Mo2S3 (P21/m); RPBE; lattice parameter a 6.245 Å; length of lattice vector b 3.225 Å; c lattice constant 8.777 Å; angle between the a and c axes 103.19 degrees
LiNb3O8 (P21/c); revPBE+D3; formation enthalpy -2.52 eV per atom
wurtzite BeO; r2SCAN+D3; clamped-ion dielectric permittivity ε(∞) 2.95 [lab value: electronic permittivity 2.95 (wurtzite)]
CeNi2Al3 (P6/mmm); PBE; magnetic moment per atom 0.00 μB per atom